Calculated properties

crystal & symmetry & case & theory & remark & result \\
\hline
Ga-doped m-Hf$_{0.5}$Zr$_{0.5}$O$_2$ (P21/c), 6.25 cat% Ga, with 1.56% compensating O vacancies & - & on a (001) polar-phase template at -3% epitaxial strain, in its own energetically favored orientation, one Hf$_{15}$Zr$_{15}$Ga$_2$O$_{63}$ quasirandom configuration & r2SCAN+rVV10 & not checked against measurements & smallest of the three pseudocubic lattice parameters 4.876 Å; pseudocubic lattice parameter b$_{pc}$, with a$_{pc}$ ≤ b$_{pc}$ ≤ c$_{pc}$ 5.086 Å; longest pseudocubic lattice constant 5.394 Å \\
two-atom system of uncharged Ag and I in free space & - & lowest electronic state found, interaction energy divided by the bare nuclear Coulomb repulsion & scalar-relativistic r2SCAN & not checked against measurements & V(r)/[Z₁Z₂e²/(4πε₀r)] at a separation of 1.4 Å 0.00179; V(r)/[Z₁Z₂e²/(4πε₀r)] at a separation of 1.5 Å 0.00121; V(r)/[Z₁Z₂e²/(4πε₀r)] at a separation of 1.6 Å 0.000802; V(r)/[Z₁Z₂e²/(4πε₀r)] at a separation of 1.8 Å 0.000293; V(r)/[Z₁Z₂e²/(4πε₀r)] at a separation of 2 Å 2.64e-05; V(r)/[Z₁Z₂e²/(4πε₀r)] at a separation of 2.2 Å -0.000109 \\
Si2N2O & Cmc21 & Ti on Si's site, charge -1, spin 1/2, about C1 symmetry, nucleus: Ti with 1 O at 1.84 Å and 3 N at 1.95 to 1.97 Å, part of the defect and with the most spin & PBEsol on HSE06 geometries & not checked against measurements & C$_Q$(⁴⁷Ti) 31.7 MHz \\
N on O's site in amorphous InGaZnO4 (cooled at 3 K/ps) & - & at an O site originally bonded to In at 2.06 Å, In at 2.09 Å, In at 2.10 Å & HSE06 (relaxed in HSE06) & a learned potential made the glass; not checked against measurements, and a related check on crystals missed; one site in one model & effective U parameter (correlation energy) 0.80 eV \\
a-SiO$_2$ with a surface OH coverage of 4.1 per nm² & - & reaction O-[C3H9Si]* + HfCp2Me2 → O-Hf(C5H5)2Me* + [C3H9Si]Me (HfCp2Me2 = bis(cyclopentadienyl)dimethylhafnium) at a full inhibitor layer of (dimethylamino)trimethylsilane (bound by SiMe3(NMe2) + H* → SiC3H9* + C2H7N; 2.8 per nm²), 1.45 nm² supercell, gas pressure 10 Pa & transition-state theory on rev-vdW-DF2//r2SCAN+rVV10 & not checked against measurements; a higher saddle may lie on the way; from a constrained structure, not a true saddle; one patch of a glass that a learned potential made; the slab has a lower form; with estimated vibrations & log10 of the rate constant from the adsorbed state in s⁻¹ at 250 °C -16.6 \\
titanium boride (TiB$_2$) & P6/mmm & interstitial O atom ($\mathrm{O_{i}}$), energetically favored site, oxygen surrounded by 1 B, supplied by H$_2$O decomposition giving off H$_2$ & PBEsol on rescaled r2SCAN geometries & not checked against measurements & E$_{sol}$ (no ZPE) 5.00 eV; solution energy E$_{sol}$ with r²SCAN ZPE 4.83 eV \\
gaseous Cr(vtms)(CO)5 & - & vtms: vinyltrimethylsilane & PBE0-D3(BJ) & - & shortest Cr–C bond distance between the central atom and a ligand 1.844 Å; longest center-to-ligand Cr-C distance 2.333 Å; intrinsic atomic orbital charge on the central Cr 0.38 e; Bader charge of the central Cr atom 1.16 e \\
Al substituting for Co at the Σ9 (221)[1-10] symmetric tilt grain boundary in fluorite CoSi2 & - & areal solute density 1/1.27 nm⁻² & RPBE & not checked against measurements; the fracture surfaces are metastable & ΔW$_{sep}$ per solute atom (Rice-Wang), solute at the most stable site of either fracture surface, negative for embrittlement -0.83 eV \\